Q: What does HSE06 ΔSCF on r2SCAN+rVV10 geometries give for a surface Zn atom (bonded to 3 O, and to O of the adsorbate; 1.6 Å below the adsorbate-free surface's top heavy atom) beside reacted acetic acid (split into C2H3O2 (on In and Zn) and H (on O)) on clean amorphous InGaZnO$_4$ surface (adsorbed at a surface density of 0.86 × 10¹⁴ per cm²) (remark: its lab check passed, but had no case like this; one small patch, and a learned potential made the glass; its calibration, in a metal, may not carry over; other products may be lower)?
A: The Zn 2p3/2 core ionization energy (relative to the vacuum level of the surface with no adsorbate, calibrated using one experimental peak) is 1027.87 eV.

Q: What does HSE06 ΔSCF on r2SCAN+rVV10 geometries give for a surface Zn atom (bonded to 3 O, and to Cl of the adsorbate; 1.3 Å below the adsorbate-free surface's top heavy atom) beside intact adsorbed MoO2Cl2 on hydroxylated wurtzite ZnO(0001), with 5.6 bridging OH per nm² (coverage 0.92 per nm²) (remark: its lab check passed, but had no case like this; the slab has an unscreened polarization field; partly dissociated, with a bond stretched by over 18%; the slab's own field lowers the top's lines by roughly 0.2 eV against the substrate's; its calibration, in a metal, may not carry over; a bond of the surface opens)?
A: The Zn 2p3/2 core ionization energy (relative to the vacuum level of the surface with no adsorbate, calibrated using one experimental peak) is 1024.48 eV.